Simulation summary

| Compound | Symmetry | Case | Method | Cubic-to-harmonic force ratio in percent at classical thermal displacements | Four-phonon share of heat-carrying phonon scattering in per cent | Wigner coherence term as a percentage of total κ<sub>L</sub> |
|---|---|---|---|---|---|---|
| La3SbN2 | Pmmn | at 600 K | r²SCAN | 22 | 14 | 15 |